AgLiTe [P4/nmm, #129] / MACE-MPA-0 (machine-learned potential) / mean atomic volume: 21.5 A^3/atom
Ca2AuAs [Fm-3m], +1.5% biaxial strain in the (110) plane / CHGNet 0.3.0 (machine-learned potential) / strain energy E_s: 1.423 meV atom⁻¹ / ⟨σ_∥⟩ (tension positive): 0.597 GPa
VSnS4 [P2/m], -1.6% uniaxial strain along [001] / PBE+D3(BJ) / density of electronic states g(E) within roughly 0.2 eV on either side of the Fermi level: 0.436 states/eV per atom / spin polarization near the Fermi level: 62.19 % / largest atomic spin magnetic moment: 0.815 μ_B / strain energy E_s: 2.079 meV atom⁻¹ / tension-positive uniaxial stress: -2.049 GPa
NbAlBa2O6 [Fm-3m, #225] / DFT (PBEsol) / polycrystalline transverse sound velocity: 4.010 km/s / θ_D from the mean sound velocity: 569.4 K
ZrNbRu2Si2 [Pm] / DFT (PBEsol) / mean atomic volume: 15.0 A^3/atom
ordered IrGe0.25Si0.75 [R3, #146], on the lattice of Co4GeSi3 / DFT (PBEsol) / average nearest-neighbour interatomic distance: 2.331 angstrom / mean distance between the iridium site and the 13 closest atoms: 2.547 angstrom
InGa2Al5N8 [P-42m], -1.5% biaxial strain in the (001) plane, other dimensions held / DFT (PBE) (remark: doubtful) / harmonic average of the effective mass of holes over crystal directions: 0.581 m0
Cd4SSeTe2 [C2/m, #12] / DFT (PBE) / mean distance between the cadmium site and the 6 closest atoms: 2.935 angstrom
SnGePb3 [Cm, #8] / PET-OMat-S (machine-learned potential) / mean atomic volume: 37.9 A^3/atom
BiFe2AsO6 [R3, #146], spins ferromagnetic / DFT (PBEsol) / mean atomic volume: 11.7 A^3/atom
HgZnS2 [P2], +1.2% uniaxial strain along [001] / PET-OMAD-S (machine-learned potential) / strain energy E_s: 0.594 meV atom⁻¹ / tension-positive uniaxial stress: 0.796 GPa
SnCuO2 [Imma, #74], +1% biaxial strain in the (100) plane / PET-OMat-S (machine-learned potential) / mean atomic volume: 18.8 A^3/atom
In2AlGaO6 [R3], -1% biaxial strain in the (0001) plane / DFT (PBE) / strain perpendicular to the (0001) plane: 0.757 %
VTaO4 [Cmmm], at 20 GPa / AM05 / magnetization M: 0.31 μB/atom
Nb2TaP3 [Cm, #8], -3% uniaxial strain along [010] / DFT (PBEsol) / mean atomic volume: 15.4 A^3/atom
WO3 [Pm-3m, #221] / DFT (PBEsol) (remark: doubtful) / harmonic average of the effective mass of holes over crystal directions: 1.671 m0
In4NSb3 [Amm2] / DFT (PBE) / density of electronic states g(E) within roughly 0.2 eV on either side of the Fermi level: 0.288 states/eV per atom
Ni8GeSi3 [Imm2], at 8 GPa / DFT (PBEsol) / theoretical bandgap energy: 0.00 eV
Sc2Ge2Se5, sheet, +2% biaxial strain in its plane / r²SCAN+rVV10 / E_vac − E_VBM: 6.00 eV
hcp Ru [P63/mmc], +3.38% shear strain between [0001] and [1-100] / r²SCAN+D3(BJ) / density of electronic states g(E) within roughly 0.2 eV on either side of the Fermi level: 0.764 states/eV per atom / ⟨v_F⟩: 7.159 10⁵ m/s / strain energy E_s: 9.581 meV atom⁻¹ / shear stress τ: 6.795 GPa
Hg2CdTe3 [C2, #5], +3% uniaxial strain along [100] / r2SCAN meta-GGA (remark: without LO-TO splitting) / ω_max(Γ): 179 1/cm
CdGe2ZnSe4 [P4mm, #99], at 3 GPa / rev-vdW-DF2 / theoretical density: 5.992 g/cm³ / average nearest-neighbour interatomic distance: 2.632 angstrom / mean distance between the selenium site and the 4 closest atoms: 2.668 angstrom
ordered Mg0.5Zn0.5O [R3m, #160], -1% biaxial strain in the (10-10) plane / rigid-ion Morse (force field) / strain energy E_s: 1.196 meV atom⁻¹ / ⟨σ_∥⟩ (tension positive): -1.615 GPa
LiInPCl [R3m], at 2 GPa / PBE+D3 / mean atomic volume: 21.3 A^3/atom